Calculated properties

La2Rh4InSn3 [P-4m2], neutral indium on the tin site (4-fold site), 30-atom cell, from the pure elements
functional: r2SCAN+SOC
remark: doubtful: it includes the strain energy of another functional's geometry
defect formation energy: 0.3 eV

ScTaFe4 [F-43m], niobium substitutional on tantalum, 1 in 4
functional: HSE06
substitution energy: 0.0 eV

LaAgS2O8 [P-3m1]
functional: SevenNet-0 (machine-learned potential)
volume: 16 Å³/atom

Mo2SSe2Te [Cm], sheet, 1 layer
functional: rVV10
calculated smallest direct gap: 1.284 eV